Computed values

Crystal; Symmetry; System; Functional; Remark; Result
GaN; -; Ca–Cd complex (Ca(Ga)–Cd(Ga)), most favourable atomic arrangement for each defect charge; HSEsol; "the spin is unsure; not checked against measurements"; "relaxation volume in charge state 0 18.8 Å^3; rate of change of formation energy with (001) in-plane biaxial tensile strain at charge 0 -452 meV/%; strain derivative of the defect formation energy under uniaxial tension along [100], charge state 0 -151 meV/%"
theta-Al2O3; C2/m; Ga–Si complex (Ga(Al)–Si(Al)), most favourable atomic arrangement for each defect charge; HSE; not checked against measurements; "ΔV_rel (q = +1, E_F = E_V) 0.7 Å^3; V_rel (q = +1, E_F = CBM) 8.0 Å^3; slope of defect formation energy vs. (001) biaxial tensile strain, charge state +1, Fermi level at VBM -25 meV/%; dE^f/dε under [100] uniaxial tension, charge state +1, E_F = E_V -16 meV/%"
AlN; -; Mg–Zn complex (Mg(Al)–Zn(Al)), most favourable atomic arrangement for each defect charge; HSE; not checked against measurements; "relaxation volume in charge state 0 9.1 Å^3; rate of change of formation energy with (001) in-plane biaxial tensile strain at charge 0 -223 meV/%; dE_f/dε for uniaxial stress ∥ [100] (ε > 0 in tension, q = 0, min. over orientations) -114 meV/%; dE_f/dε for uniaxial stress ∥ [100] (ε > 0 in tension, q = 0, max. over orientations) -62 meV/%"
4H-SiC; -; As–Ti complex (As(Si)–Ti(Si)), most favourable atomic arrangement for each defect charge; r²SCAN; "the pair may not be bound; not checked against measurements"; "ΔV_rel (q = +1, E_F = E_V) 7.4 Å^3; V_rel (q = +1, E_F = CBM) 7.8 Å^3; slope of defect formation energy vs. (001) biaxial tensile strain, charge state +1, Fermi level at VBM -259 meV/%; dE_f/dε for uniaxial stress ∥ [100] (ε > 0 in tension, q = +1, E_F = E_VBM, min. over orientations) -105 meV/%; maximum strain derivative of the defect formation energy over orientations, uniaxial tension along [100], charge state +1, Fermi level at the VBM -103 meV/%"
monoclinic HfO2; P21/c; Sn–N complex (Sn(Hf)–N(i)), most favourable atomic arrangement for each defect charge; DD-r²SCAN; not checked against measurements; "ΔV_rel (q = -3, E_F = E_V) 9.2 Å^3; V_rel (q = -3, E_F = CBM) 5.5 Å^3; slope of defect formation energy vs. (001) biaxial tensile strain, charge state -3, Fermi level at VBM 11 meV/%; dE^f/dε under [100] uniaxial tension, charge state -3, E_F = E_V -110 meV/%"
HfZrO4; Pc; F on O's site next to Ti on Hf's site, an ordered alloy, in its lowest form at each charge; DD-r²SCAN; not checked against measurements; "ΔV_rel (q = -1, E_F = E_V) 2.8 Å^3; V_rel (q = -1, E_F = CBM) 0.6 Å^3"
rutile GeO2; -; interstitial vanadium atom, lowest-energy structure on the migration pathway; r²SCAN; not checked against measurements; "ΔV_rel (q = +2, E_F = E_V) 18.9 Å^3; V_rel (q = +2, E_F = CBM) 35.3 Å^3"
Si; -; Pt–S complex (Pt(Si)–S(Si)), most favourable atomic arrangement for each defect charge; DD-r²SCAN; the spin is unsure; "relaxation volume in charge state 0 -4.5 Å^3; rate of change of formation energy with (001) in-plane biaxial tensile strain at charge 0 35 meV/%; dE_f/dε for uniaxial stress ∥ [110] (ε > 0 in tension, q = 0, min. over orientations) -15 meV/%; dE_f/dε for uniaxial stress ∥ [110] (ε > 0 in tension, q = 0, max. over orientations) 48 meV/%"
GaAs; -; substitutional Zr on the Ga site, most favourable atomic arrangement for each defect charge; r²SCAN; -; "ΔV_rel (q = +1, E_F = E_V) 15.0 Å^3; V_rel (q = +1, E_F = CBM) 32.7 Å^3; slope of defect formation energy vs. (001) biaxial tensile strain, charge state +1, Fermi level at VBM -78 meV/%; dE^f/dε under [110] uniaxial tension, charge state +1, E_F = E_V -38 meV/%"
bixbyite Sc2O3; -; interstitial Ti atom, lowest-energy structure on the migration pathway; HSE; not checked against measurements; "ΔV_rel (q = +2, E_F = E_V) 11.0 Å^3; V_rel (q = +2, E_F = CBM) 13.6 Å^3"